Calculated properties

We ran r2SCAN+U on Ti2O3 (space group C2/m) and found that its E_f is -3.09 eV per atom. When Ti2O3 (β, R-3c) is measured, the formation enthalpy is -1520.9 kJ/mol (298 K).

When Y7Ir2Te2 (space group Imm2) is calculated with DFT (r2SCAN) (remark: metallic, and in good metals electrons carry most of the heat), the Pugh's ratio B/G is 2.10, the longitudinal sound velocity is 3.97 km s⁻¹, the shear wave velocity is 2.15 km s⁻¹, the average sound speed v_avg is 2.39 km s⁻¹, the characteristic Debye temperature Θ is 238 K and the minimum phonon thermal conductivity is 0.51 W/mK.

When ScGa5Al (space group P4/mmm) is calculated with DFT (r2SCAN), the hyperbolic bandwidth is 0.00 eV and the mean ε2 over 800–2500 nm (interband only, no Drude term) is 59.

When Cs4ZnGe2O7 (space group P-1) is calculated with DFT (r2SCAN), the mean net atomic charge of Cs from Bader analysis is 0.86 e, the mean net atomic charge of Zn from Bader analysis is 1.23 e, the mean net atomic charge of Ge from Bader analysis is 2.38 e and the mean net atomic charge of O from Bader analysis is -1.35 e.

We ran r2SCAN shifted to the HSE06 gap on Rb4PbO3 (space group Pbca) and found that its RI (long-wavelength limit) is 1.89, its high-frequency relative permittivity is 3.58, its refractive index n (λ = 589 nm) is 1.99, its optical birefringence (λ → ∞) is 0.030, its birefringence at 589 nm is 0.034 and its reciprocal dispersive power is 11.

We ran r2SCAN+rVV10 on C24H16CoN10Se2 (space group P-1) and found that its electron occupation of the 3d subshell per cobalt atom is 7.2, its band center ε_3d − E_VBM of occupied Co states is -2.05 eV, its electron occupation of the 2p subshell per carbon atom is 2.6, its band center ε_2p − E_VBM of occupied C states is -5.81 eV, its electron occupation of the 2p subshell per nitrogen atom is 3.1 and its band center ε_2p − E_VBM of occupied N states is -5.33 eV.

When ZnGaAl6 (space group P4/mmm) is calculated with DFT (r2SCAN) (remark: metallic, and in good metals electrons carry most of the heat), the Pugh's ratio B/G is 2.45, the longitudinal sound velocity is 5.86 km s⁻¹, the shear wave velocity is 3.01 km s⁻¹, the average sound speed v_avg is 3.37 km s⁻¹, the characteristic Debye temperature Θ is 400 K and the minimum phonon thermal conductivity is 1.0 W/mK.

When YInWO6 (space group P42nm) is calculated with DFT (r2SCAN), the mean net atomic charge of Y from Bader analysis is 2.29 e, the mean net atomic charge of In from Bader analysis is 2.03 e, the mean net atomic charge of W from Bader analysis is 3.19 e and the mean net atomic charge of O from Bader analysis is -1.25 e.

We ran DFT (r2SCAN) on Lu5Ge3O (space group P63/mcm) and found that its Re εr at 633 nm wavelength is 6.5 and its ε2 at 633 nm is 13.

We ran DFT (r2SCAN) on TaMnPd6 (space group P4/mmm) and found that its 11 component of the elastic stiffness tensor in Voigt notation is 270 GPa, its 12 component of the elastic stiffness tensor in Voigt notation is 150 GPa, its 13 component of the elastic stiffness tensor in Voigt notation is 146 GPa, its 33 component of the elastic stiffness tensor in Voigt notation is 258 GPa, its 44 component of the elastic stiffness tensor in Voigt notation is 108 GPa and its 66 component of the elastic stiffness tensor in Voigt notation is 112 GPa.

When NdCu4Al8 (space group I4/mmm) is calculated with DFT (r2SCAN), the dNN(Cu–Al) is 2.56 Å, the distance between nearest aluminum atoms is 2.65 Å and the dNN(Nd–Al) is 3.07 Å.

When CmTiO4 (space group P2/c) is calculated with DFT (r2SCAN), the principal component of the electric field gradient at the titanium site is -3.46 ×10²¹ V/m², the asymmetry parameter of the electric field gradient at Ti is 0.40, the Ti quadrupolar coupling magnitude is 20.7 MHz and the maximum titanium nuclear quadrupole resonance (NQR) frequency is 4.36 MHz.

When YMg2Pd4Sn (space group R-3m) is calculated with DFT (r2SCAN), the principal component of the electric field gradient at the yttrium site is 3.41 ×10²¹ V/m², the asymmetry parameter of the electric field gradient at Y is 0.00, the principal component of the electric field gradient at the magnesium site is -0.18 ×10²¹ V/m², the asymmetry parameter of the electric field gradient at Mg is 0.00, the Mg quadrupolar coupling magnitude is 0.862 MHz and the maximum magnesium nuclear quadrupole resonance (NQR) frequency is 0.259 MHz.

We ran r2SCAN+rVV10 on BiO(NO3) (space group Pcca) and found that its 11 component of the elastic stiffness tensor in Voigt notation is 147 GPa, its 12 component of the elastic stiffness tensor in Voigt notation is 43.1 GPa, its 13 component of the elastic stiffness tensor in Voigt notation is 47.4 GPa, its 22 component of the elastic stiffness tensor in Voigt notation is 71.1 GPa, its 23 component of the elastic stiffness tensor in Voigt notation is 42.8 GPa and its 33 component of the elastic stiffness tensor in Voigt notation is 143 GPa.

When Sr2PtH6 (space group Cmce) is calculated with DFT (r2SCAN), the energy separation between the two highest valence bands is 0.00 eV.

When Nd2(C2O4)3·6H2O (space group P-1) is calculated with r2SCAN+rVV10, the 11 component of the elastic stiffness tensor in Voigt notation is 69.5 GPa, the 12 component of the elastic stiffness tensor in Voigt notation is 17.9 GPa, the 13 component of the elastic stiffness tensor in Voigt notation is 34.2 GPa, the 22 component of the elastic stiffness tensor in Voigt notation is 52.4 GPa, the 23 component of the elastic stiffness tensor in Voigt notation is 33.9 GPa and the 33 component of the elastic stiffness tensor in Voigt notation is 71.0 GPa.

We ran DFT (r2SCAN) on RhCuZn2 (space group I4/mmm) and found that its V/N is 12.9 Å³/atom.

When Mg9AgIn2 (space group P4/mmm) is calculated with DFT (r2SCAN), the Re εr at 633 nm wavelength is -30 and the ε2 at 633 nm is 13.

We ran DFT (r2SCAN) on MnTi4Se8 (space group C2/m) and found that its magnetic polarization J is 0.13 T and its P(EF) is -73 %.

When SrCu3Au2 (space group P6/mmm) is calculated with DFT (r2SCAN), the Re εr at 633 nm wavelength is -7.6 and the ε2 at 633 nm is 9.4.

We ran DFT (r2SCAN) on CaZnF4 (space group Cmc21) and found that its dNN(Zn–F) is 1.95 Å and its dNN(Ca–F) is 2.27 Å.

When Ca2LaZn2 (space group P4/mbm) is calculated with DFT (r2SCAN), the imaginary part of the interband dielectric function at 3 eV is 6.8 and the imaginary part of the interband dielectric function at 5 eV is 4.1.

When SrCu4Sn2 (space group I4/mcm) is calculated with DFT (r2SCAN), the Cu quadrupolar coupling magnitude is 12.2 MHz, the maximum copper nuclear quadrupole resonance (NQR) frequency is 6.44 MHz, the principal component of the electric field gradient at the tin site is -8.11 ×10²¹ V/m² and the asymmetry parameter of the electric field gradient at Sn is 0.05.

When Sr2IrGa (space group R3m) is calculated with r2SCAN+rVV10, the E_f is -0.47 eV per atom.